DFT results

| crystal | symmetry | functional | real dielectric function ε1(633 nm) | dielectric loss factor ε″ at 633 nm wavelength |
|---|---|---|---|---|
| IrPdPt | C2/m | r²SCAN | -29 | 30 |
| Ta4CrRu3 | P4/mmm | r²SCAN | 8.1 | 26 |
| Zr2MnRh | P4/mmm | r²SCAN | -5.8 | 19 |
| ScRuIn3 | Pm-3m | r²SCAN | 2.6 | 18 |
| Heusler CeAg2In | - | r²SCAN | -5.3 | 11 |
| Sc4Au2In5 | P2/m | r²SCAN | -3.5 | 18 |
| CaCu3Rh4O12 | Im-3 | r²SCAN | 8.0 | 8.4 |
| SrCu2Zn9 | I4_1/amd | r²SCAN | -12 | 29 |
| Ca3Pd4In7 | C2/m | r²SCAN | -15 | 17 |
| Y3Rh8Bi | R3m | r²SCAN | -9.5 | 24 |
| V2CoNiIr2Al2 | P-4m2 | r²SCAN | 15 | 17 |
| Mg7InSn2 | I4/mmm | r²SCAN | 12 | 39 |
| Sr2Ir5Ge4 | Fmmm | r²SCAN | -2.6 | 14 |
| CaPdAg3 | P2_1/m | r²SCAN | -8.7 | 7.3 |
| Nb3W2Mo3 | Immm | r²SCAN | -3.7 | 26 |
| Y3S2 | R-3m | r²SCAN | -4.5 | 11 |